Computed values

crystal; symmetry; method; maximum atomic magnetic moment μ_max [μB]; magnetization [T]; energetic preference for ferromagnetism over the lowest-lying alternative ordering [meV per magnetic atom]
LaCm3O6; P3m1; r2SCAN; 6.35; 0.00; -23
monoclinic Rb6K3Rh2O9; C2/m; r2SCAN; 1.29; 0.00; -26